Simulation summary

According to r2SCAN meta-GGA, Na$_3$Co$_4$O$_8$ [R$\bar{3}$m, rhombohedral] has a D$_{calc}$ of 4.89 g/cm³, an energy relative to the most stable decomposition products of 5 meV per atom and an atomization energy per atom of 4.52 eV/atom.